Computed values

CsCl-type RuSi (Pm-3m) (element: Ru) was studied in DFT-r2SCAN, where its isomer shift range δ_max − δ_min over the ⁹⁹Ru sites equals 0.00 mm/s and its quadrupolar coupling (⁹⁹Ru) equals 0.00 mm/s.